formula, space group, functional, formation energy [eV/atom]
AlNiSi2, P3m1, DFT-r2SCAN, -0.37
Be3AuSc3Si2, P-6, DFT-r2SCAN, -0.45
Be2Ni5H2, P4/mmm, DFT-r2SCAN, -0.20
Rb3BiO4, Pmn21, r²SCAN+rVV10, -1.38
ordered Rb0.5Na0.5NbO3, Amm2, DFT-r2SCAN, -2.70
KCu2Se2, I4/mmm, rev-vdW-DF2, -0.54
InBi2Se4Cl, R3m, r²SCAN+rVV10, -0.64
Sn3TlRb2F9, Amm2, DFT-PBEsol, -2.32
SiOSe, P2_1/c, r²SCAN+rVV10, -1.68
Ca2TiGeO6, P21/c, DFT-r2SCAN, -2.97
LiKO, P4/nmm, r²SCAN+rVV10, -1.60
cubic antiperovskite Ca3GeO, Pm-3m, DFT-r2SCAN, -1.75